First-principles data

| Crystal | Case | Method | Remark | Excess energy of the Zr_Ir–V_Ir defect complex over the most favorable Zr state there [eV] |
|---|---|---|---|---|
| Zr hopping along the Ir/TiN coincidence interface (Ir(111) ∥ TiN(111), Ti-terminated) | matched at 16:13 surface cells, rotated by 13.9°, TiN strained by 0.8% and 0.8% | RPBE | the same calculation in r2SCAN missed its lab check; an idealized interface; metastable, as the host can rebuild around the defect | 0.86 |